Calculations on a single Fe adatom at an A step (with a square microfacet) of Pd(111) with DFT-PBEsol (remark: the same calculation in r2SCAN+rVV10 missed its lab check on barriers; the adatom is metastable, as it's lower once it enters or rearranges the surface) yield a hop barrier on the terrace at the top of the step of 0.138 eV, a barrier to adatom hopping along the ascending step edge, on the lower terrace side of 0.652 eV, a barrier for adatom descent by rolling over the step edge, from the upper-edge site of 0.716 eV, an ES barrier for descent by hopping, E<sub>saddle</sub>(step) − E<sub>saddle</sub>(terrace) of 0.685 eV, an activation energy for step descent via the exchange mechanism, starting at the upper edge of 0.115 eV and an ES barrier for descent by exchange, E<sub>saddle</sub>(step) − E<sub>saddle</sub>(terrace) of 0.084 eV.
Calculations on Y,V-codoped polar orthorhombic HfO<sub>2</sub> (Pca2₁) with 6.25% Y and 6.25% V on the cation sites (zero pressure, one Hf<sub>28</sub>Y<sub>2</sub>V<sub>2</sub>O<sub>64</sub> SQS) with hybrid DFT (HSE06) (remark: not checked against measurements) yield a K<sub>VRH</sub> of 162 GPa and a Hill shear modulus, G<sub>H</sub> of 83 GPa.
With r2SCAN+rVV10, we obtain for the band of the scissor of CH2 bonded to C and Ir (one mode per cell) at the reacting site before the step ZnEt* → Zn* + Et* (earlier: ZnEt2 dissociates at its bond to Et) on bare (111)-oriented Ir (cell area 1.0 nm²) (remark: not checked against measurements; noisy force constants) an IR band intensity per simulation cell (electric field along the surface normal) of 0.0 km/mol.
With r2SCAN with half a core hole, we obtain for an O atom (neighbours Ga at 1.90 Å (which has 4 O), In at 2.15 Å (5 O), In at 2.32 Å (6 O), In at 2.32 Å (6 O); 2.04 Å from the defect) at an O vacancy (charge +2; the missing O was bonded to 2 In and 1 Ga; nearest metals Ga at 1.8 Å, In at 2.0 Å, In at 2.5 Å, In at 3.4 Å and Zn at 3.5 Å) in a-In–Ga–Zn–O with cation ratio In:Ga:Zn = 3:1:1 (remark: such values missed their lab check; a learned potential made the glass; includes a lasting rearrangement of the glass) a chemical shift of the O K absorption edge onset vs. the same atom with the defect absent of 0.46 eV and an O K-edge NEXAFS centroid shift referenced to the same atom without the defect of 0.03 eV.